{"compound": "argutite (germanium dioxide)", "method": "rigid-ion Morse (force field)", "bulk modulus [GPa]": 282, "experiment": "bulk modulus 258 GPa (rutile, K' assumed 7)"}
{"compound": "Ni₂Ag₂In₅Bi", "space_group": "P3m1", "method": "PET-OMat-S (machine-learned potential)", "bulk modulus [GPa]": 61}
{"compound": "TiGa₇", "space_group": "Fm-3m", "method": "HSEsol", "bulk modulus [GPa]": 86}
{"compound": "V₂CTe", "space_group": "P6₃/mmc", "method": "r²SCAN", "bulk modulus [GPa]": 151}
{"compound": "Hf₇Co₆", "space_group": "R-3m", "method": "MACE-MPA-0 (machine-learned potential)", "bulk modulus [GPa]": 153}
{"compound": "C15 TaCr₂", "method": "r²SCAN", "bulk modulus [GPa]": 260}
{"compound": "Ti₃Ru₂Tl₃", "space_group": "P-62m", "method": "MACE-MPA-0 (machine-learned potential)", "bulk modulus [GPa]": 116}
{"compound": "Y2Ga2Si2N", "space_group": "I4/mmm", "method": "PET-MAD-S 1.6 (machine-learned potential)", "bulk modulus [GPa]": 83}
{"compound": "HgAl2Te4", "space_group": "P-42m", "method": "PET-OMAD-S (machine-learned potential)", "bulk modulus [GPa]": 32}
{"compound": "PdAgZnCd", "space_group": "F-43m", "method": "GGA-PBEsol", "bulk modulus [GPa]": 127}
{"compound": "BaMnSb2O8", "space_group": "C2/m", "method": "MACE-MPA-0 (machine-learned potential)", "bulk modulus [GPa]": 43}
{"compound": "Y₂Zn₂In", "space_group": "P4/mbm", "method": "PET-OMAD-S (machine-learned potential)", "bulk modulus [GPa]": 66}
{"compound": "In2Al5As6P", "space_group": "R3m", "method": "MACE-MPA-0 (machine-learned potential)", "bulk modulus [GPa]": 73}
{"compound": "SiCl₃", "space_group": "R-3", "method": "HSE06+D3", "bulk modulus [GPa]": 5}
{"compound": "SrNi2O6", "space_group": "P-31m", "method": "r²SCAN", "bulk modulus [GPa]": 114}
{"compound": "K₂HgSiTe₄", "space_group": "P4/nbm", "system": "ordered, space group P-42m, 100% unlike pairs", "method": "SevenNet-0 (machine-learned potential)", "bulk modulus [GPa]": 13}
{"compound": "Sr2Cu2ZnO2Se2", "space_group": "I4/mmm", "method": "MACE-MPA-0 (machine-learned potential)", "bulk modulus [GPa]": 68}
{"compound": "Zr2ScRh3", "space_group": "Immm", "method": "PET-OMat-S (machine-learned potential)", "bulk modulus [GPa]": 151}
{"compound": "Pd₂NiIn", "space_group": "P4/mmm", "method": "r²SCAN", "bulk modulus [GPa]": 161}
{"compound": "Nb4W3Mo2", "space_group": "P-3m1", "method": "HSE06", "bulk modulus [GPa]": 251}
{"compound": "Au₃InSn₃", "space_group": "R-3", "method": "PET-OMat-S (machine-learned potential)", "bulk modulus [GPa]": 49}
{"compound": "COTe", "space_group": "R3m", "method": "vdW-DF2", "bulk modulus [GPa]": 7}
{"compound": "Ba₂NiCu₃Si₂", "space_group": "P3m1", "method": "MACE-MPA-0 (machine-learned potential)", "bulk modulus [GPa]": 53}
{"compound": "MnFe2In3", "space_group": "P4/mmm", "method": "PET-OMat-S (machine-learned potential)", "remark": "not the ground state", "bulk modulus [GPa]": 74}
{"compound": "TiNAt", "space_group": "Pmmn", "system": "using the HfNAt cell parameters", "method": "PET-MAD-S 1.6+D3(BJ) (machine-learned potential)", "bulk modulus [GPa]": 14}
{"compound": "V₂CrMn", "space_group": "Fm-3m", "method": "MACE-MPA-0 (machine-learned potential)", "bulk modulus [GPa]": 230}
{"compound": "Zr₂Ir₃CuSi₄", "space_group": "P-4m2", "method": "HSE06", "bulk modulus [GPa]": 206}
{"compound": "CoPtPd₂", "space_group": "Pmm2", "method": "MACE-MPA-0 (machine-learned potential)", "bulk modulus [GPa]": 191}
{"compound": "Ga₂BP₂As", "space_group": "I-4m2", "system": "using the Al₂BP₂As cell parameters", "method": "r²SCAN", "bulk modulus [GPa]": 96}
{"compound": "rhombohedral NiLa₂MnO₆", "method": "GGA-PBEsol", "bulk modulus [GPa]": 186}
{"compound": "PbN3I", "space_group": "P21/m", "method": "PET-OMAD-S (machine-learned potential)", "bulk modulus [GPa]": 30}
{"compound": "bcc chromium", "method": "GGA-PBEsol", "bulk modulus [GPa]": 285, "experiment": "bulk modulus 160 GPa (298 K)"}